Simulation summary

In-Ga-Zn oxide (amorphous, 1:1:2 metal atomic ratio), O atom (bonded to 1 Ga and 3 Zn at 1.95 to 2.01 Å), quenched, defect-free, sample ID 1 by r²SCAN (remark: such values missed their lab check; a learned potential made the glass) => ¹⁷O quadrupolar coupling constant C_Q 2.41 MHz, quadrupolar asymmetry 0.52
amorphous InGaZnO4 of low density (5.24 g/cm³), O atom (bonded to 3 Ga at 1.86 to 1.88 Å), defect-free, quenched sample 7 by r2SCAN with semicore states (remark: such values missed their lab check; a learned potential made the glass) => ¹⁷O quadrupolar coupling constant C_Q 6.35 MHz
In-Ga-Zn oxide (amorphous, 1:3:6 metal atomic ratio), O atom (bonded to 1 In, 1 Ga and 1 Zn at 1.80 to 2.11 Å), quenched, defect-free, sample ID 1 by LAK on r2SCAN geometries (remark: such values missed their lab check; a learned potential made the glass) => ¹⁷O quadrupolar coupling constant C_Q 5.31 MHz
a-InGaO (In:Ga = 3:1), O atom (bonded to 2 In and 1 Ga at 1.83 to 2.07 Å), quenched, defect-free, sample ID 4 by r²SCAN (remark: such values missed their lab check; a learned potential made the glass) => ¹⁷O quadrupolar coupling constant C_Q 5.57 MHz, quadrupolar asymmetry 0.35
In-Ga-Zn oxide (amorphous, 3:2:1 metal atomic ratio), O atom (bonded to 1 In, 1 Ga and 1 Zn; to 2 In, 1 Ga and 1 Zn without the defect; 2.85 Å from the defect) at an O vacancy (charge 0; the missing O was bonded to 3 In and 1 Ga; nearest metals In at 1.4 Å, Ga at 2.1 Å, In at 2.3 Å, In at 2.6 Å and Zn at 3.3 Å) by r²SCAN (remark: such values missed their lab check; a learned potential made the glass; it may ionize in a larger cell; the sign means little, as η is near 1) => ¹⁷O quadrupolar coupling constant C_Q -4.23 MHz, quadrupolar asymmetry 1
a-InGaO (In:Ga = 1:1), O atom (bonded to 2 In and 1 Ga; 2.88 Å from the defect) at interstitial H (charge -1; as H on metal; nearest metals In at 1.8 Å, Ga at 2.7 Å, In at 2.8 Å, Ga at 2.9 Å and Ga at 3.1 Å) by r²SCAN (remark: such values missed their lab check; a learned potential made the glass; usually not the lowest form at this charge) => ¹⁷O quadrupolar coupling constant C_Q 5.74 MHz, quadrupolar asymmetry 0.04
amorphous Ga-Zn oxide (Ga:Zn = 1:1), O atom (bonded to 2 Ga and 1 Zn; 3.11 Å from the defect) at interstitial H (charge -1; as H on metal; nearest metals Ga at 1.6 Å, Zn at 2.4 Å, Ga at 3.0 Å, Ga at 3.2 Å and Zn at 3.3 Å) by LAK on r2SCAN geometries (remark: such values missed their lab check; a learned potential made the glass; usually not the lowest form at this charge) => ¹⁷O quadrupolar coupling constant C_Q 5.36 MHz
In-Ga-Zn oxide (amorphous, 3:1:2 metal atomic ratio), O atom (bonded to 1 In, 1 Ga and 2 Zn; 3.12 Å from the defect) at an O vacancy holding one H (charge +1; as H on metal; the missing O was bonded to 2 In, 1 Ga and 1 Zn; nearest metals Zn at 1.8 Å, In at 2.0 Å, In at 2.1 Å, Ga at 2.8 Å and Ga at 3.5 Å) by HSE06 on r2SCAN geometries (remark: such values missed their lab check; a learned potential made the glass; the sign means little, as η is near 1) => ¹⁷O quadrupolar coupling constant C_Q -3.00 MHz
a-GaZnO (Ga:Zn = 1:2), O atom (bonded to 1 Ga and 2 Zn at 1.81 to 1.97 Å), quenched, defect-free, sample ID 1 by r2SCAN with semicore states (remark: such values missed their lab check; a learned potential made the glass; the sign means little, as η is near 1) => ¹⁷O quadrupolar coupling constant C_Q 4.29 MHz
amorphous In-Ga-Zn oxide (In:Ga:Zn = 4:2:3), O atom (bonded to 2 In and 2 Ga; 2.81 Å from the defect) at an O vacancy (charge +2; the missing O was bonded to 2 In and 2 Ga; nearest metals Ga at 2.3 Å, In at 2.3 Å, Ga at 2.6 Å, In at 2.6 Å and In at 3.4 Å) by r²SCAN (remark: such values missed their lab check; a learned potential made the glass) => ¹⁷O quadrupolar coupling constant C_Q 2.91 MHz, quadrupolar asymmetry 0.83
amorphous Ga2O3, O atom (bonded to 2 Ga; 3.01 Å from the defect) at an O vacancy holding one H (charge +1; as H on metal; the missing O was bonded to 4 Ga; nearest metals Ga at 1.8 Å, Ga at 2.1 Å, Ga at 2.2 Å, Ga at 2.3 Å and Ga at 3.4 Å) by r²SCAN (remark: such values missed their lab check; a learned potential made the glass) => ¹⁷O quadrupolar coupling constant C_Q -5.60 MHz, quadrupolar asymmetry 0.70
a-InZnO (In:Zn = 1:3), O atom (bonded to 4 Zn; 3.91 Å from the defect) at interstitial H (charge +1; as a hydroxyl; nearest metals Zn at 2.4 Å, Zn at 2.4 Å, Zn at 2.5 Å, Zn at 2.9 Å and Zn at 2.9 Å) by LAK on r2SCAN geometries (remark: such values missed their lab check; a learned potential made the glass) => ¹⁷O quadrupolar coupling constant C_Q 2.11 MHz
In-Ga-Zn oxide (amorphous, 1:1:4 metal atomic ratio), O atom (bonded to 4 Zn at 1.98 to 2.05 Å), quenched, defect-free, sample ID 4 by r2SCAN with semicore states (remark: such values missed their lab check; a learned potential made the glass) => ¹⁷O quadrupolar coupling constant C_Q 2.05 MHz
amorphous In-Zn oxide (In:Zn = 1:1), O atom (bonded to 1 In and 3 Zn at 1.91 to 2.21 Å), defect-free, quenched sample 4 by r²SCAN (remark: such values missed their lab check; a learned potential made the glass) => ¹⁷O quadrupolar coupling constant C_Q 2.26 MHz, quadrupolar asymmetry 0.26
In-Ga-Zn oxide (amorphous, 1:3:2 metal atomic ratio), O atom (bonded to 3 Ga and 1 Zn; to 3 Ga without the defect; 2.60 Å from the defect) at an O vacancy holding two H (charge 0; as two H on metals; the missing O was bonded to 1 Ga and 3 Zn; nearest metals Ga at 1.8 Å, Zn at 2.0 Å, Zn at 2.2 Å, Zn at 2.2 Å and Ga at 3.0 Å) by r²SCAN (remark: such values missed their lab check; a learned potential made the glass; the sign means little, as η is near 1) => ¹⁷O quadrupolar coupling constant C_Q 2.80 MHz, quadrupolar asymmetry 0.99
In-Ga-Zn oxide (amorphous, 2:1:1 metal atomic ratio), O atom (bonded to 2 In and 1 Ga; 3.41 Å from the defect) at an O vacancy (charge +2; the missing O was bonded to 2 In, 1 Ga and 1 Zn; nearest metals In at 2.1 Å, Zn at 2.4 Å, Ga at 2.4 Å, In at 2.7 Å and In at 3.5 Å) by LAK on r2SCAN geometries (remark: such values missed their lab check; a learned potential made the glass; the structure isn't a minimum in HSE06) => ¹⁷O quadrupolar coupling constant C_Q 4.78 MHz
In-Ga-Zn oxide (amorphous, 2:2:1 metal atomic ratio), O atom (bonded to 3 In; 2.54 Å from the defect) at interstitial H (charge -1; as H on metal; nearest metals Ga at 1.8 Å, In at 2.0 Å, In at 2.7 Å, In at 3.0 Å and Ga at 3.0 Å) by HSE06 on r2SCAN geometries (remark: such values missed their lab check; a learned potential made the glass; usually not the lowest form at this charge; the sign means little, as η is near 1) => ¹⁷O quadrupolar coupling constant C_Q 4.14 MHz
In-Ga-Zn oxide (amorphous, 2:1:3 metal atomic ratio), O atom (bonded to 1 In and 3 Zn; 3.30 Å from the defect) at an O vacancy holding two H (charge 0; as two H on metals; the missing O was bonded to 1 In and 2 Zn; nearest metals Zn at 2.2 Å, In at 2.2 Å, Zn at 2.4 Å, In at 2.9 Å and Zn at 3.2 Å) by HSE06 on r2SCAN geometries (remark: such values missed their lab check; a learned potential made the glass) => ¹⁷O quadrupolar coupling constant C_Q 3.15 MHz
amorphous In2O3, O atom (bonded to 3 In; to 4 In without the defect; 3.76 Å from the defect) at interstitial H (charge +1; as a hydroxyl; nearest metals In at 2.6 Å, In at 2.6 Å, In at 2.7 Å, In at 3.1 Å and In at 3.3 Å) by HSE06 on r2SCAN geometries (remark: such values missed their lab check; a learned potential made the glass) => ¹⁷O quadrupolar coupling constant C_Q 5.06 MHz
a-InGaO (In:Ga = 1:2), O atom (bonded to 2 In and 1 Ga; to 2 In and 2 Ga without the defect; 3.42 Å from the defect) at an O vacancy (charge +2; the missing O was bonded to 1 In and 2 Ga; nearest metals In at 1.9 Å, Ga at 2.0 Å, Ga at 2.1 Å, In at 3.3 Å and In at 3.4 Å) by r²SCAN (remark: such values missed their lab check; a learned potential made the glass; includes a lasting rearrangement of the glass) => ¹⁷O quadrupolar coupling constant C_Q 3.64 MHz, quadrupolar asymmetry 0.25
In-Ga-Zn oxide (amorphous, 1:2:1 metal atomic ratio), O atom (bonded to 1 In and 2 Ga; 2.04 Å from the defect) at interstitial H (charge +1; as a hydroxyl; nearest metals Ga at 2.5 Å, In at 2.7 Å, Zn at 2.7 Å, In at 2.9 Å and Ga at 2.9 Å) by r²SCAN (remark: such values missed their lab check; a learned potential made the glass) => ¹⁷O quadrupolar coupling constant C_Q 3.48 MHz, quadrupolar asymmetry 0.07
In-Ga-Zn oxide (amorphous, 2:1:2 metal atomic ratio), O atom (bonded to 1 In, 1 Ga and 1 Zn; 3.03 Å from the defect) at interstitial H (charge -1; as H on metal; nearest metals Zn at 1.6 Å, Zn at 1.7 Å, Ga at 2.8 Å, Zn at 3.3 Å and Ga at 3.3 Å) by r²SCAN (remark: such values missed their lab check; a learned potential made the glass; usually not the lowest form at this charge) => ¹⁷O quadrupolar coupling constant C_Q 4.88 MHz, quadrupolar asymmetry 0.28
In-Ga-Zn oxide (amorphous, 10:1:1 metal atomic ratio), O atom (bonded to 4 In; 3.25 Å from the defect) at interstitial H (charge -1; as a hydroxyl; nearest metals In at 2.6 Å, In at 2.6 Å, In at 2.8 Å, In at 2.9 Å and In at 3.0 Å) by r²SCAN (remark: such values missed their lab check; a learned potential made the glass; it may ionize in a larger cell; metals trap two of the electrons, and in HSE06 such forms are almost never as stable as charge +1; includes a lasting rearrangement of the glass) => ¹⁷O quadrupolar coupling constant C_Q -1.52 MHz, quadrupolar asymmetry 0.86